DFT results

We ran DFT (PBE) on TlAg5S3 [#193] and found that its density is 6.52 g/cm³, its energy above competing phases is -10 meV/atom and its cohesive energy is 2.79 eV/atom.

We ran DFT (r2SCAN) on SrAu2Si2 [#139] and found that its density is 9.00 g/cm³, its cohesive energy is 4.12 eV/atom and its states at Fermi level is 0.30 per eV per atom.

When Zr2TcH6 [#139] is calculated with DFT (PBEsol), the net magnetic moment is 0.00 μB per atom.

As measured, Li2O2 (P63/mmc) has a formation enthalpy of -151.2 kcal/mol (298 K). We ran DFT (r2SCAN) on Li2O2 [#14] and found that its formation energy is -1.51 eV per atom.

When ScF3 [#191] is calculated with DFT (r2SCAN), the net magnetic moment is 0.00 μB per atom.

When SrCa2SnS4 [#10] is calculated with DFT (PBEsol), the net magnetic moment is 0.00 μB per atom.

We ran DFT (r2SCAN) on Ni2PdBe2 [P4/mmm] and found that its largest atomic moment is 0.69 μB, its magnetisation is 0.00 T, its size of the spin polarisation at Fermi level is 0.0 % and its lead of parallel spins over the best other order is -9.3 meV per magnetic atom.

We ran hybrid DFT (HSE06) on Cs3BiBr6 [#225] and found that its computed least direct gap is 4.24 eV.

We ran DFT (r2SCAN) on ScZr4NbAl2 [#139] and found that its volume is 20.3 Å³ per atom.

When ZnInGaS4 [#156] is calculated with HSEsol, the volume is 21.0 Å³ per atom.

When Li2NCl2 [#139] is calculated with DFT (r2SCAN), the volume is 17.2 Å³ per atom.

We ran DFT (PBE) on NaMg2MnO4 [#127] and found that its density is 3.90 g/cm³, its energy above competing phases is 213 meV/atom, its cohesive energy is 4.55 eV/atom and its states at Fermi level is 0.09 per eV per atom.

When Sr4LaRh12 [#119] is calculated with DFT (r2SCAN), the net magnetic moment is 0.12 μB per atom.

When Lu3AuN [#221] is calculated with DFT (r2SCAN), the net magnetic moment is 0.18 μB per atom.

We ran r2SCAN+rVV10 on AgTaSe3 [#62] and found that its volume is 24.6 Å³ per atom.

We ran DFT (r2SCAN) on VMoF6 [#148] and found that its volume is 13.1 Å³ per atom.

When Ba2Cr(BO3)2 [C2/m] is calculated with r2SCAN+U, the formation energy is -2.86 eV per atom.

When CeBe4N4 [#87] is calculated with DFT (PBE), the net magnetic moment is 0.00 μB per atom.

When MnRuO4 [I41md] is calculated with r2SCAN+U, the spin polarisation of a current along its best direction is 32 %, the largest altermagnetic splitting is 0.58 eV, the mean altermagnetic splitting is 0.147 eV and the lead of the best altermagnetic order over the best other is 1.4 meV per magnetic atom.

We ran a learned potential, on a structure that the potential relaxed and DFT didn't on Be2P [#225] and found that its volume by a learned potential, on a structure that it relaxed and DFT didn't is 11.49 Å³ per atom, its formation energy by a learned potential, on a structure that it relaxed and DFT didn't is 0.176 eV per atom and its energy above rivals by a learned potential, on a structure that it relaxed and DFT didn't is 471 meV per atom.

When Li2SiAs2 [#43] is calculated with hybrid DFT (HSE06), the computed band gap is 2.17 eV.

When Li4NiCrN4 [P2/c] is calculated with DFT (r2SCAN), the formation energy is -0.43 eV per atom.

We ran hybrid DFT (HSE06) on NaSr5Si2Bi [Imm2] and found that its computed least direct gap is 1.05 eV and its computed band gap with spin-orbit coupling is 1.01 eV.

When rhombohedral CsGeBr3 is calculated with r2SCAN+rVV10, the computed least direct gap is 1.20 eV.

When Cs2NiAs2 [P4/mmm] is calculated with DFT (r2SCAN), the net magnetic moment is 0.10 μB per atom.

When Rb2GeBr6 [#225] is calculated with DD-r2SCANH with spin-orbit coupling, the excess of the least direct gap over the band gap by DD-r2SCANH is 0.00 eV.

When NpSi2 [I41/amd] is calculated with DFT (PBEsol), the largest atomic moment is 3.31 μB, the magnetisation is 0.00 T, the size of the spin polarisation at Fermi level is 0.0 % and the lead of parallel spins over the best other order is -109 meV per magnetic atom.

When ordered CoSeI0.5Cl0.5 [#25] is calculated with r2SCAN+rVV10 (remark: the magnetic order is undecided), the largest atomic moment is 0.19 μB, the magnetisation is 0.01 T, the size of the spin polarisation at Fermi level is 39 % and the lead of parallel spins over the best other order is 0.0 meV per magnetic atom.

When Pr8Mn7O24 [P-1] is calculated with r2SCAN+U, the density is 6.76 g/cm³ and the states at Fermi level is 0.068 per eV per atom.

When PrLuO3 [#63] (gap: HSE06, wavelength: 589, thickness: 500) is calculated with an independent-particle absorption spectrum (PBE, shifted to HSE06's gap), the Abbe number is 34.4.

When MgRh2H5 [P4/mmm] is calculated with DFT (r2SCAN), the density is 5.52 g/cm³, the cohesive energy is 3.23 eV/atom and the states at Fermi level is 0.17 per eV per atom.

When ScMgB [P-3m1] is calculated with DFT (r2SCAN), the shear modulus is 59 GPa and the Young's modulus is 140 GPa.